Simulation summary

compound, space group, theory, density of states within about 0.4 eV of the Fermi level [states/eV per atom]
NbTiC, No. 160, vdW-DF-C09, 0.736